Formula; Symmetry; Case; Method; Remark; Result
Bi2SeTe2; -; atomically thin sheet, -1% uniaxial strain in its plane, at right angles to a shortest lattice vector; CHGNet 0.3.0+D3(BJ) (machine-learned potential); -; "E(ε) − E(0) 0.053 meV per atom; 2D uniaxial stress σ (positive in tension) -0.057 N/m"
trigonal Cd3S2Te; #156; -3% biaxial strain in the (0001) plane; Stillinger-Weber (force field); -; "E(ε) − E(0) 18.56 meV per atom; mean in-plane stress (negative in compression) -3.879 GPa"
cubic Y3ScCu4; #229; +3% biaxial strain in the (001) plane; r2SCAN meta-GGA; doubtful; E(ε) − E(0) 13.22 meV per atom
monoclinic Y3Sc2AlN6; #8; -0.8% biaxial strain in the (100) plane; r2SCAN meta-GGA; -; "E(ε) − E(0) 2.100 meV per atom; mean in-plane stress (negative in compression) -3.168 GPa"
monoclinic Ti3VO6; #6; +1% uniaxial strain along [010]; PET-OMat-S (machine-learned potential); doubtful: it relaxed to a cell whose proportions differ from the given one's by over 8%; "E(ε) − E(0) 0.668 meV per atom; uniaxial stress σ (positive in tension) 1.929 GPa"
Cu3BiS3; P212121; -3.6% biaxial strain in the (100) plane, other dimensions held; PET-OMAD-S+D3(BJ) (machine-learned potential); -; "E(ε) − E(0) 20.30 meV per atom; mean in-plane stress (negative in compression) -5.689 GPa"
hexagonal Ti5Ge3; #193; -2% uniaxial strain along [1-100]; PET-OMAD-S (machine-learned potential); -; "E(ε) − E(0) 3.632 meV per atom; uniaxial stress σ (positive in tension) -3.724 GPa"
ilmenite-type CaSnO3; -; -0.5% uniaxial strain along [0001]; rigid-ion Morse (force field); -; "E(ε) − E(0) 0.147 meV per atom; uniaxial stress σ (positive in tension) -0.732 GPa"